Computed values

With vdW-DF, we obtain for Au2Pt2La in Immm, no. 71 (remark: doubtful: the cell and its end members may not have kept one structure) an energy of mixing from LaAu4 and LaPt4 in the I4/mmm structure of -37.47 meV/atom.